According to transition-state theory on r2SCAN+rVV10, the reaction [C4H9S]* + Ru(dmpd)2 → dmpd* + [C4H9S]Ru(dmpd) (Ru(dmpd)2 = bis(2,4-dimethylpentadienyl)ruthenium) at a full inhibitor layer of butanethiol (bound by BuSH → C4H9S* + ½ H2; 5.7 per nm²) on clean Ru(0001) (cell footprint 1.57 nm², gas pressure set to 10 Pa) (remark: not checked against measurements; a surface atom is drawn up, over an unknown barrier; an inhibitor lifts off the surface, over an unknown barrier; from a constrained structure, not a true saddle; the final products' energy is unknown; with estimated vibrations) has a log10 of the net turnover frequency in s⁻¹ at 150 °C, neglecting competing reactions of -85.8, a log10 of the net turnover frequency in s⁻¹ at 250 °C, neglecting competing reactions of -70.0 and a log10 of the net turnover frequency in s⁻¹ at 350 °C, neglecting competing reactions of -59.1. According to transition-state theory on r2SCAN+rVV10, the reaction Ru(EtCp)2 → C14H17Ru* + H* (by C-H scission, on the surface's metal atoms; Ru(EtCp)2 = bis(ethylcyclopentadienyl)ruthenium) at a full inhibitor layer of dichlorodimethylsilane (bound by SiMe2Cl2 → SiC2H6Cl* + Cl*; 1.7 per nm²), less one molecule per cell, on clean TiN(100) (cell footprint 1.78 nm², gas pressure set to 10 Pa) (remark: not checked against measurements; assumes that the H is carried off; from a constrained structure, not a true saddle; its electronic state is in doubt; other bonds change too; with estimated vibrations) has a log10 of the net turnover frequency in s⁻¹ at 150 °C, neglecting competing reactions of 2.0, a log10 of the net turnover frequency in s⁻¹ at 250 °C, neglecting competing reactions of 2.4 and a log10 of the net turnover frequency in s⁻¹ at 350 °C, neglecting competing reactions of 1.9. At the transition-state theory on ωB97M-V//r2SCAN+rVV10 level, the reaction C5H9O2* + H* → tBuCOOH at a full inhibitor layer of pivalic acid (bound by tBuCOOH + OH* → C5H9O2* + H2O; 3.3 per nm²) on a-HfO2 (6.7 OH/nm²) (supercell area of 1.19 nm²) (remark: r2SCAN+rVV10 missed its lab check on layers' densities and losses; from a constrained structure, not a true saddle; one patch of a glass that a learned potential made; with estimated vibrations) shows a log10 of the net turnover frequency in s⁻¹ at 150 °C, neglecting competing reactions of -12.2, a log10 of the net turnover frequency in s⁻¹ at 250 °C, neglecting competing reactions of -6.3, a log10 of the net turnover frequency in s⁻¹ at 350 °C, neglecting competing reactions of -2.3 and a log10 of the net turnover frequency in s⁻¹ at 450 °C, neglecting competing reactions of 0.5. At the transition-state theory on r2SCAN+rVV10 level, the reaction Ru(EtCp)2 → Ru(EtCp)* + EtCp* (Ru(EtCp)2 = bis(ethylcyclopentadienyl)ruthenium) at a full inhibitor layer of butylphosphonic acid (bound by BuPO3H2 → PC4H10O3* + ½ H2; 5.4 per nm²) on clean W(110) (cell footprint 1.48 nm², gas pressure set to 10 Pa) (remark: not checked against measurements; a surface atom is drawn up, over an unknown barrier; from a constrained structure, not a true saddle; its electronic state is in doubt; the final products' energy is unknown; with estimated vibrations) shows a log10 of the net turnover frequency in s⁻¹ at 150 °C, neglecting competing reactions of -110.2, a log10 of the net turnover frequency in s⁻¹ at 250 °C, neglecting competing reactions of -89.5 and a log10 of the net turnover frequency in s⁻¹ at 350 °C, neglecting competing reactions of -75.3. According to transition-state theory on optB88-vdW//r2SCAN+rVV10, the reaction [C11H19O2]* + MoO2Cl2 → Cl* + [C11H19O2]MoO2Cl* at a full inhibitor layer of 2,2,6,6-tetramethyl-3,5-heptanedione (enol) (bound by Hthd + OH* → C11H19O2* + H2O; 1.8 per nm²), less one molecule per cell, on a-Al2O3 (7.2 OH/nm²) (cell footprint 1.11 nm², gas pressure set to 10 Pa) (remark: not checked against measurements; in the adsorbed product the ligand only bridges to the surface; one patch of a glass that a learned potential made; the product can fall back, so it assumes a further step that takes 1 s; the slab has a lower form; with estimated vibrations) has a log10 of the net turnover frequency in s⁻¹ at 250 °C, neglecting competing reactions of -6.2, a log10 of the net turnover frequency in s⁻¹ at 400 °C, neglecting competing reactions of -5.6 and a log10 of the net turnover frequency in s⁻¹ at 550 °C, neglecting competing reactions of -7.0. At the transition-state theory on r2SCAN+rVV10 level, the reaction OH* + toluidine → C7H8N* + H2O (toluidine = p-toluidine) on methylated a-SiO2 representing SiOCH, with surface densities of 2.8 nm⁻² for Si-CH3 and 1.4 nm⁻² for OH (cell footprint 1.45 nm², gas pressure set to 10 Pa) (remark: this method missed its lab check on sticking probabilities; one patch of a glass that a learned potential made; the slab may have a lower form) shows a log10 of the net turnover frequency in s⁻¹ at 150 °C, neglecting competing reactions of -12.7, a log10 of the net turnover frequency in s⁻¹ at 250 °C, neglecting competing reactions of -10.7, a log10 of the net turnover frequency in s⁻¹ at 350 °C, neglecting competing reactions of -9.3 and a log10 of the net turnover frequency in s⁻¹ at 450 °C, neglecting competing reactions of -8.3. According to transition-state theory on optB88-vdW//r2SCAN+rVV10, the reaction N-H* + Ru(EtCp)2 → N-Ru(EtCp)* + EtCpH (Ru(EtCp)2 = bis(ethylcyclopentadienyl)ruthenium) at a full inhibitor layer of butylamine (bound by BuNH2 → C4H11N*; 1.7 per nm²), less one molecule per cell, on amorphous Si3N4 with surface densities of 4.3 NH2 and 4.3 NH per nm² (cell footprint 1.16 nm², gas pressure set to 10 Pa) (remark: not checked against measurements; an unconfirmed saddle; its edge-sharing tetrahedra may be unusually reactive; one patch of a glass that a learned potential made; the separated products may be too high; the slab has a lower form; with estimated vibrations) has a log10 of the net turnover frequency in s⁻¹ at 150 °C, neglecting competing reactions of -16.8, a log10 of the net turnover frequency in s⁻¹ at 250 °C, neglecting competing reactions of -13.5 and a log10 of the net turnover frequency in s⁻¹ at 350 °C, neglecting competing reactions of -11.6. At the transition-state theory on rev-vdW-DF2//r2SCAN+rVV10 level, the reaction Ru(tmm)(CO)3 → Ru(tmm)(CO)3* (between the inhibitors; Ru(tmm)(CO)3 = tricarbonyl(trimethylenemethane)ruthenium) at a full inhibitor layer of ethanol (bound by EtOH → C2H5O* + ½ H2; 5.9 per nm²), less one molecule per cell, on clean Mo(110) (cell footprint 1.54 nm², gas pressure set to 10 Pa) (remark: not checked against measurements; a lower path may exist; from a constrained structure, not a true saddle; the inhibitors move aside, over an unknown barrier; the reference layer relaxed to a lower form; the top may be a constrained point on the way into the layer; with estimated vibrations) shows a log10 of the net turnover frequency in s⁻¹ at 150 °C, neglecting competing reactions of -14.8, a log10 of the net turnover frequency in s⁻¹ at 250 °C, neglecting competing reactions of -12.4 and a log10 of the net turnover frequency in s⁻¹ at 350 °C, neglecting competing reactions of -10.7. According to transition-state theory on optB88-vdW//r2SCAN+rVV10, the reaction Hf(NMe2)4 → C8H23HfN4* + H* (by C-H scission; Hf(NMe2)4 = tetrakis(dimethylamido)hafnium) at a full inhibitor layer of butylamine (bound by BuNH2 → C4H10N* + ½ H2; 6.1 per nm²) on clean Cu(111) (cell footprint 1.48 nm², gas pressure set to 10 Pa) (remark: not checked against measurements; a surface atom is drawn up, over an unknown barrier; from a constrained structure, not a true saddle; the final products' energy is unknown; with estimated vibrations) has a log10 of the net turnover frequency in s⁻¹ at 150 °C, neglecting competing reactions of -49.0, a log10 of the net turnover frequency in s⁻¹ at 250 °C, neglecting competing reactions of -40.7 and a log10 of the net turnover frequency in s⁻¹ at 350 °C, neglecting competing reactions of -35.0. At the transition-state theory on rev-vdW-DF2//r2SCAN+rVV10 level, the reaction O-H* + MoCp2H2 → O-MoH2(C5H5)* + CpH (MoCp2H2 = bis(cyclopentadienyl)dihydridomolybdenum) on W native oxide, modeled as a-WO3 with 4.1 OH/nm² (cell footprint 1.46 nm², gas pressure set to 10 Pa) (remark: this method missed its lab check on sticking probabilities; one patch of a glass that a learned potential made) shows a log10 of the net turnover frequency in s⁻¹ at 150 °C, neglecting competing reactions of -2.5, a log10 of the net turnover frequency in s⁻¹ at 250 °C, neglecting competing reactions of -1.1, a log10 of the net turnover frequency in s⁻¹ at 350 °C, neglecting competing reactions of -0.3 and a log10 of the net turnover frequency in s⁻¹ at 450 °C, neglecting competing reactions of 0.0. At the transition-state theory on rev-vdW-DF2//r2SCAN+rVV10 level, the reaction O-H* + MoO2Cl2 → O-MoO2Cl* + HCl at a full inhibitor layer of aniline (bound by aniline + OH* → C6H6N* + H2O; 3.9 per nm²), less one molecule per cell, on a-Ta2O5 (4.7 OH/nm²) (cell footprint 1.27 nm², gas pressure set to 10 Pa) (remark: not checked against measurements; one patch of a glass that a learned potential made; the slab has a lower form; with estimated vibrations) shows a log10 of the net turnover frequency in s⁻¹ at 250 °C, neglecting competing reactions of -2.0, a log10 of the net turnover frequency in s⁻¹ at 400 °C, neglecting competing reactions of -1.7 and a log10 of the net turnover frequency in s⁻¹ at 550 °C, neglecting competing reactions of -1.4.